DFT results

At the MACE-MPA-0 (machine-learned potential) level, the (001) surface of galena (PbS) [Fm-3m] (8.9 Å film) shows a surface formation energy of 0.25 J m-2.